DFT results

crystal; system; functional; remark; O 1s binding energy shift in the initial-state approximation, relative to the O mean in the pristine film [eV]; change in the atom's initial-state O 1s binding energy on introducing the defect [eV]
non-crystalline InGaZnO₄; "O atom (bonded to 1 In and 2 Ga; 3.41 Å from the defect) at an O vacancy holding one H (charge +1; as H on metal; the missing O was bonded to 1 In and 2 Zn; nearest metals Zn at 2.0 Å, In at 2.1 Å, Zn at 2.3 Å, Ga at 2.8 Å and Ga at 3.0 Å)"; DFT-r2SCAN; "not checked against measurements; a learned potential made the glass; without the cell's charged background, about 0.2 eV higher per unit of positive charge; with the core hole its sign may differ"; 0.23; 0.06